Task: estimate the HSE06 result for Bi on Ge's site next to a vacancy of Ge in diamond-cubic Ge (space group Fd-3m) (at the measured lattice, charge 0, spin 1/2, about Cs symmetry, nucleus: Bi with 3 Ge at 2.76 to 2.77 Å, part of the defect, 3.28 Å from the atom with the most spin) (remark: probably depends on the cell's size; sensitive to the k-mesh; rough, as it's sensitive to the k-mesh; the isotropic part lacks core polarization).
Answer: principal hyperfine constant A of ²⁰⁹Bi with the least absolute value 45.9 MHz, intermediate-magnitude principal value of the ²⁰⁹Bi hyperfine tensor 57.1 MHz and ²⁰⁹Bi A_zz (principal hyperfine value of largest magnitude) 99.5 MHz